{"formula": "near-interface H interstitial in the h-BN/ML WSe2 heterostructure", "case": "3.3 Å into the h-BN from interface 2, bonded to 1 N at charge +1, bonded to 2 B at charge -1", "xc": "HSE06+D3(BJ)", "remark": "one site in one model; this method missed its lab check", "isotropic part of the 1H hyperfine tensor at the atom with the largest spin, charge state 0 [MHz]": 973.4}
{"formula": "3C-SiC(001) 2×1 covered by H", "case": "reaction NH2(g) + H* → NH3(g) (abstraction by a radical) at a surface Si atom, periodic surface cell, 1.52 nm²", "xc": "HSE06-D3(BJ)//r²SCAN+rVV10", "remark": "r2SCAN+rVV10 missed its lab check on barriers; a higher saddle may lie on the way; an electron probably moves on adsorption; its electronic state is in doubt; other bonds change too; the surface has already gained unpaired spins", "Ea (relative to the adsorbed state) [eV]": 1.87}
{"formula": "beta-Ga2O3", "sg": "C2/m", "case": "K on Ga's site, on the Ga site with 6 O neighbours at a mean 2.00 Å, net spin 1 μB at charge +1 and 0 μB at charge 0", "xc": "hybrid DFT (HSE06)", "remark": "the same atoms are lower as another defect; the carrier changes its orbital on the way; the host also self-traps holes; from an extrapolated curve; such barriers missed their lab check, and real ones can be far lower", "classical hole-capture energy barrier from the crossing of the configuration-coordinate curves, initial charge 0 [eV]": 0.00}
{"formula": "gas-phase reaction Al(C2H5)(NH2)2 + NH3 → Al(NH2)3 + C2H6", "xc": "ωB97M-V//ωB97X-D3(BJ)", "H(products) − H(reactants) at 298 K [kJ/mol]": -91.3, "Gibbs free energy of the products relative to the reactants at 100 °C and 1 bar [kJ/mol]": -89.4, "Gibbs free energy of the products relative to the reactants at 200 °C and 1 bar [kJ/mol]": -89.1, "Gibbs free energy of the products relative to the reactants at 300 °C and 1 bar [kJ/mol]": -88.8, "Gibbs free energy of the products relative to the reactants at 400 °C and 1 bar [kJ/mol]": -88.5}
{"formula": "amorphous InGaO_x (In/Ga = 2/1)", "case": "In atom (bonded to 6 O; 2.73 Å from the defect) at interstitial H (charge +1; as a hydroxyl; nearest metals In at 2.6 Å, Ga at 2.6 Å, In at 2.7 Å, In at 2.8 Å and In at 3.5 Å)", "xc": "LAK on r²SCAN geometries", "remark": "such values missed their lab check, which had only other elements; a learned potential made the glass", "nuclear quadrupole interaction constant C_Q(¹¹⁵In) [MHz]": 282}
{"formula": "amorphous GaZnO_x (Ga/Zn = 1/2)", "case": "metal with a share of the trapped electrons at an O vacancy holding one H (charge -1; with two electrons trapped on metals)", "xc": "HSE06 ΔSCF on r²SCAN geometries", "remark": "not checked against measurements; a learned potential made the glass; some sites may ionize in a larger cell; some sites include a lasting rearrangement of the glass; most sites are probably less stable than at charge +1", "1-standard-deviation spread of the Ga 2p XPS chemical shift over the 18 sites at which that atom is gallium [eV]": 0.36, "1-standard-deviation spread of the Zn 2p XPS chemical shift over the 25 sites at which that atom is zinc [eV]": 0.33}
{"formula": "carbon vacancy close to the interface between an Al2O3 overlayer and 4H-SiC(0001)", "case": "within the 4H-SiC layer, 1.4 Å from its Si-polar (0001) face adjoining Al2O3 at interface 1, site bonded to 4 Si", "xc": "TASK", "remark": "one site in one model; the same calculation in HSE06 missed its lab check", "0/-2 trap level above the valence band edge of 4H-SiC [eV]": 2.62}
{"formula": "GaN (gallium nitride)", "case": "Sr incorporated on the Ga sublattice, charge 0, spin 1/2, about Cs symmetry, nucleus: Ga with 4 N at 1.92 to 1.96 Å, 1.96 Å from the atom with the most spin, mean of 2 alike", "xc": "r²SCAN on HSE06 geometries", "remark": "the isotropic part lacks core polarization; in a test radical the isotropic part was over 25% off the all-electron value", "isotropic hyperfine parameter a(⁶⁹Ga) [MHz]": -78.9, "axial hyperfine coupling constant b of ⁶⁹Ga (with A∥ = a + 2b) [MHz]": -1.80}
{"formula": "cubic AlN (aluminum nitride)", "sg": "F-43m, #216", "case": "As_Al at the (111) intrinsic stacking fault, in the q = 0 charge state", "xc": "r²SCAN (VASP)", "Bader charge of As at the site nearest the fault plane [e]": 1.3, "distance from As on the site closest to the fault plane to its nearest N neighbor [angstrom]": 1.970, "off-center displacement of As at the site closest to the fault plane [angstrom]": 0.08, "Bader charge on As in the bulk-like region far from the fault [e]": 1.2, "distance from As to its nearest N neighbor in the bulk-like region far from the fault [angstrom]": 2.021, "off-center displacement of As far from the fault [angstrom]": 0.36}
{"formula": "the reaction Ni(iPr-amd)* → Ni(CH3CH(CH3)NC(CH3)NC(CH3)CH3)* + H* on Al-terminated NiAl(100)", "case": "iPr-amd: N,N'-diisopropylacetamidinate", "xc": "rev-vdW-DF2", "remark": "the barrier may be too low, as DFT didn't follow the whole path", "transition-state C–H bond length for the bond being broken [angstrom]": 1.57, "rigid-slab imaginary frequency at the first-order saddle point, given as a positive number [cm-1]": 811, "q_Bader(ads) at the TS [e]": -3.41, "ZPE(TS) − ZPE(reactant state) [eV]": -0.14}
{"formula": "single Ca atom on free-standing ML 1H-MoSe2 with one empty Se column", "case": "adsorbed state, 79-atom supercell of the sheet", "xc": "HSE06+rVV10 on r²SCAN+rVV10 geometries", "E_HOMO − E_vac (atom side) [eV]": -4.76, "E_LUMO − E_vac (atom side) [eV]": -3.56}
{"formula": "α-cristobalite SiO2(101) with a single-silanol surface concentration of 4.9 × 10¹⁴ cm⁻²", "case": "reaction O-SiHCl2* + NH3 → O-SiCl2(NH2)* + H2 (co-reactant's ligand exchange; following O-H* + SiHCl3 → O-SiHCl2* + HCl; the grafted Si is bonded to one O of the surface), slab area 1.63 nm² per cell", "xc": "HSE06-D3(BJ)//r²SCAN+rVV10", "remark": "r2SCAN+rVV10 missed its lab check on barriers", "forward barrier from the adsorbed state [eV]": 1.50, "TS energy relative to isolated reactants [eV]": 0.78, "backward activation energy from the adsorbed product complex [eV]": 1.57}
{"formula": "amorphous Si3N4 at surface coverages of 4.3 nm⁻² for NH2 and 4.3 nm⁻² for NH", "case": "gain peak (mostly the scissor of NH2 bonded to Si) in the infrared difference spectrum (after less before, reacting groups only, field normal to the surface, 20 cm-1 line width) of the step N-H* + HfCl4 → N-HfCl3* + HCl, supercell cross-section 1.2 nm²", "xc": "r²SCAN+rVV10", "remark": "not checked against measurements; one small patch, and a learned potential made the glass; the product may have lower forms", "IR intensity increase ΔI per cell, as one line of the same peak height [km/mol]": 25}
{"formula": "zircon-type hafnium silicate", "case": "Sn incorporated on the Hf sublattice, charge -1, spin 1/2, about D2d symmetry, nucleus: Hf with 8 O at 2.08 to 2.32 Å, 3.61 Å from the atom with the most spin, mean of 4 alike", "xc": "hybrid DFT (HSE06)", "remark": "this charge is never the stable one; the isotropic part lacks core polarization", "isotropic hyperfine coupling constant of ¹⁷⁷Hf [MHz]": -1.62, "¹⁷⁷Hf dipolar HFC A_dip (A∥ = A_iso + 2A_dip) [MHz]": 0.03}
{"formula": "clean Ag(111)", "case": "ordered monolayer of the phosphonic acid C11H25O3P (R-PO(OH)2 → RPO3H* + ½ H2, R = undecyl)", "xc": "r²SCAN+rVV10 on rev-vdW-DF2 geometries", "remark": "this kind of calculation missed its lab check", "SAM packing density with the lowest energy per adsorbate (3.47 vs 3.97 vs 4.63) [molecules/nm²]": 3.97}
{"formula": "amorphous In-Ga-Zn oxide (In:Ga:Zn = 1:4:1)", "case": "O atom (bonded to 1 In and 2 Ga; 3.49 Å from the defect) (the higher in coupling of 2 such) at interstitial H (charge -1; as a hydroxyl; nearest metals Ga at 2.3 Å, Ga at 2.5 Å, Ga at 2.5 Å, Ga at 2.9 Å and In at 3.3 Å)", "xc": "DFT (r2SCAN)", "remark": "such values missed their lab check; a learned potential made the glass; metals trap two of the electrons, and in HSE06 such forms are almost never as stable as charge +1; includes a lasting rearrangement of the glass", "NQCC C_Q for ¹⁷O [MHz]": 5.25, "electric-field-gradient (EFG) asymmetry η": 0.86}